Simulation summary

rev-vdW-DF2 predicts that Ti₃Ru₄Cu (R-3m) has an electronic density of states near the Fermi level (within about 0.2 eV) of 0.698 states/eV per atom.

LDA (VWN) gives Si₇C (P-4m2) an electronic density of states near the Fermi level (within about 0.2 eV) of 0.046 states/eV per atom.

r2SCAN+SOC gives Ti5VNiPd (Pmm2) (+4.5% biaxial strain in the (100) plane, other dimensions held) an electronic density of states near the Fermi level (within about 0.2 eV) of 1.146 states/eV per atom, a strain energy per atom of 59.89 meV atom⁻¹ and an avg. in-plane stress (+ = tension) of 12.74 GPa.

MVS gives NiB (Cmcm) (strained +2.25% in shear between [100] and [010]) an electronic density of states near the Fermi level (within about 0.2 eV) of 0.283 states/eV per atom and an average band velocity magnitude at EF of 4.619 10⁵ m/s.

optB88-vdW predicts that RhPt₃ (I4/mmm) has an electronic density of states near the Fermi level (within about 0.2 eV) of 1.988 states/eV per atom and an average band velocity magnitude at EF of 3.278 10⁵ m/s.

r2SCAN predicts that Sc₂ZnAl₃ (R-3m) ((0001)-plane biaxial strain: +1.5%, cell clamped out of plane) has an electronic density of states near the Fermi level (within about 0.2 eV) of 0.671 states/eV per atom, a strain energy per atom of 5.778 meV atom⁻¹ and an avg. in-plane stress (+ = tension) of 3.345 GPa.

HSE06 gives Zr8Pd (I4/mmm) an electronic density of states near the Fermi level (within about 0.2 eV) of 1.119 states/eV per atom.

PBEsol gives TaMoN₂ (Pmm2) an electronic density of states near the Fermi level (within about 0.2 eV) of 0.376 states/eV per atom, an average band velocity magnitude at EF of 4.578 10⁵ m/s, an arithmetic mean of the Voigt and Reuss shear moduli of 203.8 GPa, a Hill-averaged Young's modulus of 515.7 GPa, a direction-averaged Drude plasma frequency of 4.796 eV and an orientationally averaged ρλ figure of merit of 11.13 10⁻¹⁶ Ω m².

r2SCAN+SOC predicts that NbAl₃ (P4/mmm) has an electronic density of states near the Fermi level (within about 0.2 eV) of 0.412 states/eV per atom and an average band velocity magnitude at EF of 6.097 10⁵ m/s.

LDA gives B2 NiMn (Pm-3m) (+1.5% uniaxial strain along [001]) an electronic density of states near the Fermi level (within about 0.2 eV) of 0.844 states/eV per atom, an average band velocity magnitude at EF of 3.143 10⁵ m/s, a spin polarization P close to the Fermi level of -58.87 % and a maximum atom-resolved spin moment of 3.353 Bohr magnetons.

r2SCAN+rVV10 gives Lu₂AuO₂ (I4/mmm) an electronic density of states near the Fermi level (within about 0.2 eV) of 0.157 states/eV per atom.

rVV10 gives HfSiP₂ (Pm) an electronic density of states near the Fermi level (within about 0.2 eV) of 0.043 states/eV per atom.